Computed values

Within r²SCAN+rVV10, the reaction Pb* + 2 F* + 2 SiH4(g) → Pb vacancy + PbH2(g) + 2 SiH3F(g) at a top Pb atom (originally bonded to 7 F) on β-PbF2(111) (1.35 nm² cell) (remark: this method missed its lab check on which materials etch; may include a rearrangement of the surface; the vacancy's form may be peculiar to r2SCAN+rVV10) is found to have a net reaction energy per atom removed of 2.71 eV.
Within ωB97M-V//r²SCAN+rVV10, the etch reaction CuCl(s) + HNMe2(g) → Cu(NMe2)(g) + HCl(g) of CuCl in its bulk form (F-43m) (remark: only r2SCAN+rVV10 has a lab check's verdict) is found to have a net reaction energy per atom removed of 4.02 eV.
The reaction Cu* + HCl(g) + NH3(g) → Cu vacancy holding 1 H + CuCl(NH3)(g) at a top Cu atom (originally bonded to 1 O) on bare Cu2O(111) surface (cell area 1.24 nm²) was studied in rev-vdW-DF2//r²SCAN+rVV10 (remark: not checked against measurements; its electronic state is in doubt), where its net reaction energy per atom removed equals -0.55 eV.
The etch reaction InF3(s) + iPrOH(g) → InF2(OiPr)(g) + HF(g) of InF3 in its bulk form (R-3c) was studied in RPBE//r²SCAN+rVV10 (remark: only r2SCAN+rVV10 has a lab check's verdict), where its net reaction energy per atom removed equals 2.22 eV.
The reaction Al* + 3 F* + 2 CH4(g) → Al vacancy + AlF(CH3)2(g) + 2 HF(g) at a top Al atom (originally bonded to 6 F) on alpha-AlF3 (01-12), 6-fold coordinated site (cell area 1.92 nm²) was studied in RPBE//r²SCAN+rVV10 (remark: r2SCAN+rVV10 missed its lab check on which materials etch), where its net reaction energy per atom removed equals 6.87 eV.
The etch reaction CdF2(s) + 2 HNMe2(g) → Cd(NMe2)2(g) + 2 HF(g) of CdF2 in its bulk form (Fm-3m) was studied in ωB97M-V//r²SCAN+rVV10 (remark: only r2SCAN+rVV10 has a lab check's verdict), where its net reaction energy per atom removed equals 4.57 eV.
Within ωB97M-V//r²SCAN+rVV10, the reaction Ag* + Cl* + HI(g) → Ag vacancy + AgI(g) + HCl(g) at a top Ag atom (originally bonded to 4 Cl) on AgCl(100) (1.81 nm² cell) (remark: r2SCAN+rVV10 missed its lab check on which materials etch; the whole slab distorted, so it may not be the real surface) is found to have a net reaction energy per atom removed of 2.54 eV.
Within rev-vdW-DF2//r²SCAN+rVV10, the reaction Ga* + 3 F* + 3 HCOOH(g) → Ga vacancy + Ga(HCOO)3(g) + 3 HF(g) at a top Ga atom (originally bonded to 5 F) on non-crystalline GaF3 (cell area 1.39 nm²) (remark: r2SCAN+rVV10 missed its lab check on which materials etch; one site of one small amorphous model) is found to have a net reaction energy per atom removed of 1.93 eV.
The reaction Ti* + 4 F* + 4 H2(g) → Ti vacancy + TiH4(g) + 4 HF(g) at a top Ti atom (originally bonded to 4 O and 2 F) on fluorinated anatase TiO2(101) carrying 10.3 F/nm² (cell area 1.16 nm²) was studied in r²SCAN+rVV10 (remark: this method missed its lab check on which materials etch), where its net reaction energy per atom removed equals 12.95 eV.
Within HSE06-D3(BJ)//r²SCAN+rVV10, the reaction Ca* + 2 F* + 2 HI(g) → Ca vacancy + CaI2(g) + 2 HF(g) at a top Ca atom (originally bonded to 7 F) on CaF2(111) (cell area 1.52 nm²) (remark: r2SCAN+rVV10 missed its lab check on which materials etch) is found to have a net reaction energy per atom removed of 5.64 eV.
Within RPBE//r²SCAN+rVV10, the reaction Zr* + 4 F* + 2 HCOOH(g) → ZrF2(HCOO)2(g) + 2 HF(g) at the added Zr atom (originally bonded to 6 F) on β-ZrF4(100) slab with one ZrF4 unit added (cell area 1.54 nm²) (remark: r2SCAN+rVV10 missed its lab check on which materials etch) is found to have a net reaction energy per atom removed of 0.67 eV.
Within RPBE//r²SCAN+rVV10, the reaction Sn* + 4 F* + 2 HCOOH(g) → Sn vacancy + SnF2(HCOO)2(g) + 2 HF(g) at a top Sn atom (originally bonded to 6 F) on SnF4(001) (cell area 1.65 nm²) (remark: r2SCAN+rVV10 missed its lab check on which materials etch) is found to have a net reaction energy per atom removed of 1.36 eV.
The reaction Zn* + 2 F* + Al(CH3)3(g) → Zn vacancy + ZnF(CH3)(g) + AlF(CH3)2(g) at a top Zn atom (originally bonded to 5 F) on ZnF2(101) (cell area 1.32 nm²) was studied in r²SCAN+rVV10 (remark: this method missed its lab check on which materials etch), where its net reaction energy per atom removed equals 2.17 eV.
Within HSE06-D3(BJ)//r²SCAN+rVV10, the etch reaction SrF2(s) + PMe3(g) → SrF2(PMe3)(g) of SrF2 in its bulk form (Fm-3m) (remark: only r2SCAN+rVV10 has a lab check's verdict) is found to have a net reaction energy per atom removed of 3.79 eV.
The reaction Sn* + 4 F* + Hdmae(g) → Sn vacancy + SnF3(dmae)(g) + HF(g) (dmae = 2-dimethylaminoethoxide) at a top Sn atom (originally bonded to 5 O and 1 F) on fluorinated rutile SnO2(110) surface with F coverage of 9.3 nm⁻² (cell area 1.29 nm²) was studied in RPBE//r²SCAN+rVV10 (remark: r2SCAN+rVV10 missed its lab check on which materials etch; sensitive to the slab's thickness), where its net reaction energy per atom removed equals 2.31 eV.
The etch reaction ZrF4(s) + en(g) → ZrF4(en)(g) (en = ethylenediamine) of bulk ZrF4 (C2/c) was studied in HSE06-D3(BJ)//r²SCAN+rVV10 (remark: only r2SCAN+rVV10 has a lab check's verdict), where its net reaction energy per atom removed equals 0.52 eV.
The reaction La* + 3 Cl* + 3 HNMe2(g) → La vacancy + La(NMe2)3(g) + 3 HCl(g) at a top La atom (originally bonded to 8 Cl) on LaCl3(10-10) (1.96 nm² cell) was studied in rev-vdW-DF2//r²SCAN+rVV10 (remark: r2SCAN+rVV10 missed its lab check on which materials etch), where its net reaction energy per atom removed equals 8.62 eV.
Within r²SCAN+rVV10, the reaction Ni* + 2 HCl(g) + 2 NH3(g) → Ni vacancy holding 2 H + NiCl2(NH3)2(g) at a top Ni atom (originally bonded to 5 O) on bare NiO(100) (1.38 nm² cell) (remark: not checked against measurements; another spin state is close in energy) is found to have a net reaction energy per atom removed of -1.80 eV.
The reaction Sc* + 3 F* + N2H4(g) → Sc vacancy + ScF3(N2H4)(g) at a top Sc atom (originally bonded to 5 F) on ScF3(100) at its fivefold site (1.62 nm² cell) was studied in ωB97M-V//r²SCAN+rVV10 (remark: not checked against measurements; includes a rearrangement of the surface; the vacancy's form may be peculiar to r2SCAN+rVV10), where its net reaction energy per atom removed equals 3.94 eV.
The reaction Hf* + 4 F* + 2 N2H4(g) → Hf vacancy + HfF4(N2H4)2(g) at a top Hf atom (originally bonded to 6 F; already out on the surface, 6.3 Å from its lattice site) on fluorinated (-111) surface of monoclinic HfO2 with 18.3 F atoms per nm² (on a reconstructed surface, cell area 1.31 nm²) was studied in ωB97M-V//r²SCAN+rVV10 (remark: not checked against measurements; the surface has many rebuilt forms, and lower ones may exist; the surface is metastable, as it has a lower form), where its net reaction energy per atom removed equals 0.28 eV.
The etch reaction W(s) + CO(g) → W(CO)(g) of solid tungsten (Im-3m) was studied in rev-vdW-DF2//r²SCAN+rVV10 (remark: not checked against measurements), where its net reaction energy per atom removed equals 7.10 eV.
The reaction Li* + F* + Hacnac(g) → Li vacancy + Li(acnac)(g) + HF(g) (acnac = 4-iminopent-2-en-2-olate) at a top Li atom (originally bonded to 5 F) on LiF(100) (cell area 1.18 nm²) was studied in ωB97M-V//r²SCAN+rVV10 (remark: r2SCAN+rVV10 missed its lab check on which materials etch), where its net reaction energy per atom removed equals 3.75 eV.
The reaction Ni* + 2 F* + 2 Zn(C2H5)2(g) → Ni vacancy + Ni(C2H5)2(g) + 2 ZnF(C2H5)(g) at a top Ni atom (originally bonded to 5 F) on NiF2(110) (cell area 1.20 nm²) was studied in rev-vdW-DF2//r²SCAN+rVV10 (remark: r2SCAN+rVV10 missed its lab check on which materials etch; its electronic state is in doubt), where its net reaction energy per atom removed equals 2.79 eV.
The etch reaction 1/2 Y2O3(s) + 3 HCl(g) + en(g) → YCl3(en)(g) + 1.5 H2O(g) (en = ethylenediamine) of Y2O3 in its bulk form (Ia-3) was studied in HSE06-D3(BJ)//r²SCAN+rVV10 (remark: only r2SCAN+rVV10 has a lab check's verdict), where its net reaction energy per atom removed equals -1.18 eV.